First-principles data

1. Cu1 Ni2 Sc6 (space group No. 71): r2SCAN meta-GGA colour CIELAB (L*) 78, colour CIELAB (a*) 0.00, colour CIELAB (b*) 5, colour CIELAB (C*) 5
2. Ca3 Ir2 Zn1 (space group No. 167): r2SCAN meta-GGA colour CIELAB (L*) 74, colour CIELAB (a*) 0.00, colour CIELAB (b*) 4, colour CIELAB (C*) 4
3. La4 S1 Sb1 Te2 (space group No. 10): r2SCAN+rVV10 colour CIELAB (L*) 55, colour CIELAB (a*) -2, colour CIELAB (b*) -7, colour CIELAB (C*) 7
4. Au1 Ca2 Pt3 Zn4 (space group No. 115): r2SCAN meta-GGA colour CIELAB (L*) 84, colour CIELAB (a*) -4, colour CIELAB (b*) 6, colour CIELAB (C*) 7